Calculated properties

We ran DFT-r2SCAN on an O atom (bonded to 2 Ga and 1 Zn; 2.55 Å from the defect) at an O vacancy holding two H (charge +2; as one H on metal and a hydroxyl; the missing O was bonded to 2 In and 1 Ga; nearest metals In at 2.1 Å, In at 2.4 Å, Ga at 2.4 Å, Ga at 3.2 Å and Zn at 3.5 Å) in a-InGaZnO (In:Ga:Zn = 3:1:2) (remark: not checked against measurements; a learned potential made the glass; without the cell's charged background, about 0.2 eV higher per unit of positive charge; with the core hole its sign may differ) and found that its ΔEB(O 1s, initial state) with respect to the pristine-film O average is 0.28 eV and its O 1s binding energy shift in the initial-state approximation, relative to the same atom without the defect is 0.18 eV.
When an O atom (bonded to 2 In and 2 Zn; 3.60 Å from the defect) at interstitial H (charge +1; as a hydroxyl; nearest metals Zn at 2.2 Å, Zn at 2.5 Å, In at 2.6 Å, In at 2.7 Å and Ga at 2.9 Å) in a-InGaZnO (In:Ga:Zn = 5:1:6) is calculated with DFT-r2SCAN (remark: not checked against measurements; a learned potential made the glass; without the cell's charged background, about 0.2 eV higher per unit of positive charge; with the core hole its sign may differ), the ΔEB(O 1s, initial state) with respect to the pristine-film O average is 0.11 eV and the O 1s binding energy shift in the initial-state approximation, relative to the same atom without the defect is 0.26 eV.
When an O atom (bonded to 3 In; to 4 In without the defect; 3.74 Å from the defect) at interstitial H (charge +1; as a hydroxyl; nearest metals In at 2.6 Å, In at 2.6 Å, Ga at 2.7 Å, In at 3.1 Å and Zn at 3.2 Å) in a-InGaZnO (In:Ga:Zn = 10:1:1) is calculated with DFT-r2SCAN (remark: not checked against measurements; a learned potential made the glass; without the cell's charged background, about 0.2 eV higher per unit of positive charge; with the core hole its sign may differ), the ΔEB(O 1s, initial state) with respect to the pristine-film O average is -0.35 eV and the O 1s binding energy shift in the initial-state approximation, relative to the same atom without the defect is -0.05 eV.
We ran DFT-r2SCAN on an O atom (bonded to 3 In and 1 Zn; 3.91 Å from the defect) at interstitial H (charge +1; as a hydroxyl; nearest metals Zn at 2.4 Å, In at 2.5 Å, Zn at 2.6 Å, In at 2.7 Å and Zn at 2.7 Å) in amorphous In-Zn-O with In:Zn = 1:1 (remark: not checked against measurements; a learned potential made the glass; includes a lasting rearrangement of the glass; without the cell's charged background, about 0.2 eV higher per unit of positive charge; with the core hole its sign may differ) and found that its ΔEB(O 1s, initial state) with respect to the pristine-film O average is 0.53 eV and its O 1s binding energy shift in the initial-state approximation, relative to the same atom without the defect is -0.01 eV.
When an O atom (bonded to 1 Ga and 3 Zn; 3.14 Å from the defect) at an O vacancy holding one H (charge -1; as H on metal; the missing O was bonded to 1 Ga and 3 Zn; nearest metals Zn at 2.0 Å, Ga at 2.2 Å, Zn at 2.5 Å, Zn at 2.5 Å and Zn at 2.7 Å) in InGaZnO4 (amorphous, low density, 5.53 g/cm³) is calculated with DFT-r2SCAN (remark: not checked against measurements; a learned potential made the glass; it may ionize in a larger cell; metals trap two of the electrons, and in HSE06 such forms are almost never as stable as charge +1; without the cell's charged background, about 0.2 eV higher per unit of positive charge; with the core hole its sign may differ), the ΔEB(O 1s, initial state) with respect to the pristine-film O average is -0.69 eV and the O 1s binding energy shift in the initial-state approximation, relative to the same atom without the defect is 0.03 eV.
We ran DFT-r2SCAN on an O atom (bonded to 3 Ga; 2.08 Å from the defect) at interstitial H (charge -1; as a hydroxyl; nearest metals Ga at 2.6 Å, Zn at 2.7 Å, Ga at 3.1 Å, Ga at 3.2 Å and Ga at 3.3 Å) in amorphous Ga-Zn-O with Ga:Zn = 5:1 (remark: not checked against measurements; a learned potential made the glass; metals trap two of the electrons, and in HSE06 such forms are almost never as stable as charge +1; includes a lasting rearrangement of the glass; without the cell's charged background, about 0.2 eV higher per unit of positive charge; with the core hole its sign may differ) and found that its ΔEB(O 1s, initial state) with respect to the pristine-film O average is 0.26 eV and its O 1s binding energy shift in the initial-state approximation, relative to the same atom without the defect is 0.05 eV.
When an O atom (neighbours In at 2.12 Å (which has 6 O), In at 2.13 Å (6 O), In at 2.14 Å (4 O); 2.59 Å from the defect) at interstitial H (charge -1; as H on metal; nearest metals In at 1.8 Å, Ga at 1.9 Å, In at 2.8 Å, In at 3.0 Å and In at 3.2 Å) in a-InGaZnO (In:Ga:Zn = 3:1:1) is calculated with DFT-r2SCAN (remark: not checked against measurements; a learned potential made the glass; usually not the lowest form at this charge; without the cell's charged background, about 0.2 eV higher per unit of positive charge; with the core hole its sign may differ), the ΔEB(O 1s, initial state) with respect to the pristine-film O average is -0.55 eV and the O 1s binding energy shift in the initial-state approximation, relative to the same atom without the defect is -0.30 eV.
We ran DFT-r2SCAN on an O atom (bonded to 1 Ga and 2 Zn; 2.91 Å from the defect) at an O vacancy holding one H (charge +1; as H on metal; the missing O was bonded to 3 In and 1 Zn; nearest metals Zn at 1.9 Å, In at 2.1 Å, In at 2.5 Å, In at 2.6 Å and Zn at 3.5 Å) in a-InGaZnO (In:Ga:Zn = 2:1:1) (remark: not checked against measurements; a learned potential made the glass; without the cell's charged background, about 0.2 eV higher per unit of positive charge; with the core hole its sign may differ) and found that its ΔEB(O 1s, initial state) with respect to the pristine-film O average is -0.11 eV and its O 1s binding energy shift in the initial-state approximation, relative to the same atom without the defect is 0.12 eV.
When an O atom (bonded to 1 In, 1 Ga and 2 Zn; 2.62 Å from the defect) at interstitial H (charge -1; as a hydroxyl; nearest metals Zn at 2.3 Å, In at 2.6 Å, Ga at 2.7 Å, In at 2.8 Å and Ga at 2.8 Å) in a-InGaZnO (In:Ga:Zn = 1:1:4) is calculated with DFT-r2SCAN (remark: not checked against measurements; a learned potential made the glass; it may ionize in a larger cell; metals trap two of the electrons, and in HSE06 such forms are almost never as stable as charge +1; without the cell's charged background, about 0.2 eV higher per unit of positive charge; with the core hole its sign may differ), the ΔEB(O 1s, initial state) with respect to the pristine-film O average is -0.25 eV and the O 1s binding energy shift in the initial-state approximation, relative to the same atom without the defect is -0.29 eV.
We ran DFT-r2SCAN on an O atom (bonded to 1 Ga and 3 Zn; 2.76 Å from the defect) at an O vacancy holding one H (charge -1; as H on metal; the missing O was bonded to 2 Ga and 1 Zn; nearest metals Zn at 1.6 Å, Ga at 1.8 Å, Zn at 3.0 Å, Ga at 3.2 Å and Zn at 3.3 Å) in amorphous Ga-Zn oxide (Ga:Zn = 1:2) (remark: not checked against measurements; a learned potential made the glass; metals trap two of the electrons, and in HSE06 such forms are almost never as stable as charge +1; without the cell's charged background, about 0.2 eV higher per unit of positive charge; with the core hole its sign may differ) and found that its ΔEB(O 1s, initial state) with respect to the pristine-film O average is 0.50 eV and its O 1s binding energy shift in the initial-state approximation, relative to the same atom without the defect is 0.17 eV.
We ran DFT-r2SCAN on an O atom (bonded to 2 In and 2 Ga; 3.22 Å from the defect) at interstitial H (charge +1; as a hydroxyl; nearest metals In at 2.4 Å, In at 2.6 Å, In at 2.7 Å, In at 2.7 Å and Ga at 2.9 Å) in amorphous In-Ga-O with In:Ga = 2:1 (remark: not checked against measurements; a learned potential made the glass; without the cell's charged background, about 0.2 eV higher per unit of positive charge; with the core hole its sign may differ) and found that its ΔEB(O 1s, initial state) with respect to the pristine-film O average is 0.10 eV and its O 1s binding energy shift in the initial-state approximation, relative to the same atom without the defect is 0.22 eV.
When an O atom (bonded to 2 Ga and 1 Zn; 3.08 Å from the defect) at interstitial H (charge -1; as H on metal; nearest metals Ga at 1.6 Å, Ga at 2.4 Å, Ga at 2.7 Å, Ga at 2.8 Å and Zn at 3.4 Å) in a-InGaZnO (In:Ga:Zn = 1:2:1) is calculated with DFT-r2SCAN (remark: not checked against measurements; a learned potential made the glass; usually not the lowest form at this charge; without the cell's charged background, about 0.2 eV higher per unit of positive charge; with the core hole its sign may differ), the ΔEB(O 1s, initial state) with respect to the pristine-film O average is 0.10 eV and the O 1s binding energy shift in the initial-state approximation, relative to the same atom without the defect is -0.03 eV.
We ran DFT-r2SCAN on an O atom (bonded to 1 In and 3 Zn; 3.74 Å from the defect) at interstitial H (charge +1; as a hydroxyl; nearest metals Zn at 2.3 Å, In at 2.6 Å, In at 2.7 Å, In at 2.8 Å and In at 2.9 Å) in a-InGaZnO (In:Ga:Zn = 5:1:3) (remark: not checked against measurements; a learned potential made the glass; without the cell's charged background, about 0.2 eV higher per unit of positive charge; with the core hole its sign may differ) and found that its ΔEB(O 1s, initial state) with respect to the pristine-film O average is 0.41 eV and its O 1s binding energy shift in the initial-state approximation, relative to the same atom without the defect is 0.00 eV.
We ran DFT-r2SCAN on an O atom (bonded to 2 In and 1 Zn; 2.86 Å from the defect) at an O vacancy holding one H (charge +1; as H on metal; the missing O was bonded to 3 In and 1 Zn; nearest metals Zn at 1.8 Å, In at 2.1 Å, In at 2.3 Å, In at 2.6 Å and In at 3.4 Å) in amorphous In-Zn-O with In:Zn = 2:1 (remark: not checked against measurements; a learned potential made the glass; without the cell's charged background, about 0.2 eV higher per unit of positive charge; with the core hole its sign may differ) and found that its ΔEB(O 1s, initial state) with respect to the pristine-film O average is 0.13 eV and its O 1s binding energy shift in the initial-state approximation, relative to the same atom without the defect is 0.06 eV.
We ran DFT-r2SCAN on an O atom (bonded to 4 Zn; 3.07 Å from the defect) at an O vacancy holding one H (charge +1; as H on metal; the missing O was bonded to 1 Ga and 3 Zn; nearest metals Zn at 1.5 Å, Zn at 2.1 Å, Zn at 2.1 Å, Ga at 2.4 Å and Zn at 3.4 Å) in amorphous Ga-Zn oxide (Ga:Zn = 1:5) (remark: not checked against measurements; a learned potential made the glass; without the cell's charged background, about 0.2 eV higher per unit of positive charge; with the core hole its sign may differ) and found that its ΔEB(O 1s, initial state) with respect to the pristine-film O average is 0.44 eV and its O 1s binding energy shift in the initial-state approximation, relative to the same atom without the defect is 0.12 eV.
We ran DFT-r2SCAN on an O atom (bonded to 3 Ga; 2.73 Å from the defect) at an O vacancy holding two H (charge +2; as one H on metal and a hydroxyl; the missing O was bonded to 3 Ga; nearest metals Ga at 1.8 Å, Ga at 1.9 Å, Ga at 2.4 Å, Ga at 3.1 Å and Ga at 3.5 Å) in amorphous form of Ga2O3 (remark: not checked against measurements; a learned potential made the glass; without the cell's charged background, about 0.2 eV higher per unit of positive charge; with the core hole its sign may differ) and found that its ΔEB(O 1s, initial state) with respect to the pristine-film O average is -0.10 eV and its O 1s binding energy shift in the initial-state approximation, relative to the same atom without the defect is 0.06 eV.
We ran DFT-r2SCAN on an O atom (bonded to 3 In and 1 Zn; 2.97 Å from the defect) at an O vacancy holding one H (charge -1; as H on metal; the missing O was bonded to 2 In and 2 Zn; nearest metals In at 1.7 Å, Zn at 1.9 Å, Zn at 2.0 Å, Zn at 2.6 Å and Zn at 3.3 Å) in a-InGaZnO (In:Ga:Zn = 1:1:2) (remark: not checked against measurements; a learned potential made the glass; it may ionize in a larger cell; metals trap two of the electrons, and in HSE06 such forms are almost never as stable as charge +1; includes a lasting rearrangement of the glass; without the cell's charged background, about 0.2 eV higher per unit of positive charge; with the core hole its sign may differ) and found that its ΔEB(O 1s, initial state) with respect to the pristine-film O average is 0.08 eV and its O 1s binding energy shift in the initial-state approximation, relative to the same atom without the defect is -0.17 eV.
We ran DFT-r2SCAN on an O atom (bonded to 2 In and 2 Ga; 3.82 Å from the defect) at an O vacancy (charge 0; the missing O was bonded to 3 In; nearest metals In at 1.8 Å, In at 2.2 Å, In at 2.3 Å, In at 2.8 Å and Ga at 3.8 Å) in amorphous In-Ga-O with In:Ga = 3:1 (remark: not checked against measurements; a learned potential made the glass; with the core hole its sign may differ) and found that its ΔEB(O 1s, initial state) with respect to the pristine-film O average is 0.25 eV and its O 1s binding energy shift in the initial-state approximation, relative to the same atom without the defect is -0.16 eV.
When an O atom (bonded to 3 In; 3.72 Å from the defect) at interstitial H (charge -1; as a hydroxyl; nearest metals Zn at 2.2 Å, In at 2.4 Å, In at 2.6 Å, Ga at 2.7 Å and Zn at 3.2 Å) in a-InGaZnO (In:Ga:Zn = 4:1:1) is calculated with DFT-r2SCAN (remark: not checked against measurements; a learned potential made the glass; the structure isn't a minimum in HSE06; metals trap two of the electrons, and in HSE06 such forms are almost never as stable as charge +1; includes a lasting rearrangement of the glass; without the cell's charged background, about 0.2 eV higher per unit of positive charge; with the core hole its sign may differ), the ΔEB(O 1s, initial state) with respect to the pristine-film O average is -0.29 eV and the O 1s binding energy shift in the initial-state approximation, relative to the same atom without the defect is 0.14 eV.
When an O atom (bonded to 1 In, 1 Ga and 1 Zn; 3.44 Å from the defect) at an O vacancy holding one H (charge -1; as H on metal; the missing O was bonded to 1 In, 1 Ga and 1 Zn; nearest metals Ga at 2.1 Å, Zn at 2.3 Å, Zn at 3.1 Å, In at 3.4 Å and Zn at 3.5 Å) in amorphous In-Ga-Zn oxide (In:Ga:Zn = 1:3:6) is calculated with DFT-r2SCAN (remark: not checked against measurements; a learned potential made the glass; it may ionize in a larger cell; metals trap two of the electrons, and in HSE06 such forms are almost never as stable as charge +1; without the cell's charged background, about 0.2 eV higher per unit of positive charge; with the core hole its sign may differ), the ΔEB(O 1s, initial state) with respect to the pristine-film O average is -0.33 eV and the O 1s binding energy shift in the initial-state approximation, relative to the same atom without the defect is -0.07 eV.
When an O atom (bonded to 3 In and 1 Zn; 2.58 Å from the defect) at interstitial H (charge -1; as H on metal; nearest metals Ga at 1.8 Å, In at 1.8 Å, Zn at 2.5 Å, In at 2.8 Å and Ga at 2.8 Å) in a-InGaZnO (In:Ga:Zn = 4:2:3) is calculated with DFT-r2SCAN (remark: not checked against measurements; a learned potential made the glass; usually not the lowest form at this charge; without the cell's charged background, about 0.2 eV higher per unit of positive charge; with the core hole its sign may differ), the ΔEB(O 1s, initial state) with respect to the pristine-film O average is 0.16 eV and the O 1s binding energy shift in the initial-state approximation, relative to the same atom without the defect is -0.09 eV.